Calculated properties

HISS run on WTiV2S8 (Pmm2) finished: magnetic moment per atom = 0.17 μB/atom
LDA run on ErCu4Zn (F-43m) finished: magnetic moment per atom = 0.43 μB/atom
LDA run on GdB6 (Pm-3m) finished: magnetic moment per atom = 0.96 μB/atom
TASK run on NiCrBaAs2 (I-4m2), +3.6% biaxial strain in the (100) plane, other dimensions held (remark: doubtful) finished: magnetic moment per atom = 0.40 μB/atom
HSE12s run on L12 Ni3Fe (Pm-3m), +2.4% biaxial strain in the (001) plane finished: magnetic moment per atom = 1.54 μB/atom [lab value: unstrained Ni3Fe (Cu3Au type, Pm-3m): saturation moment per atom = 1.2 μB (0 K, ordered state)]
r²SCAN run on MnAl2 (P4/mmm), on the lattice of MnGa2 finished: magnetic moment per atom = 0.62 μB/atom
optB88-vdW run on NiPt7 (Fm-3m), +2% biaxial strain in the (001) plane, other dimensions held (remark: doubtful) finished: magnetic moment per atom = 0.24 μB/atom
r²SCAN run on CoRh3Ca2 (R-3m) finished: magnetic moment per atom = 0.36 μB/atom
r²SCAN run on MnPdSrGe2 (F222) finished: magnetic moment per atom = 0.73 μB/atom
vdW-DF-cx run on Ba2ZnCuP2 (P-6m2) finished: magnetic moment per atom = 0.00 μB/atom
PBEsol+U run on NiMg2O3 (Immm), -1.5% uniaxial strain along [100], other dimensions held finished: magnetic moment per atom = 0.00 μB/atom
LDA run on PtCoSi (F-43m), on the lattice of IrPtSi finished: magnetic moment per atom = 0.00 μB/atom
PBEsol run on TiZr2VN4 (Cmmm) finished: magnetic moment per atom = 0.11 μB/atom
PBEsol run on Mn5Mo (C2/m) finished: magnetic moment per atom = 0.81 μB/atom
PBEsol run on VCsSe2 (C2/c) finished: magnetic moment per atom = 0.11 μB/atom
r²SCAN run on La2Mn2O3Te2 (I4/mmm), -0.8% biaxial strain in the (100) plane finished: magnetic moment per atom = 0.00 μB/atom